Calculated properties

SnPdAgZr (space group F-43m) by DFT-LDA (remark: doubtful: it includes the strain energy of another functional's geometry) → mixing energy relative to ZrPd2Sn and ZrAg2Sn in the Fm-3m structure -28.05 meV/atom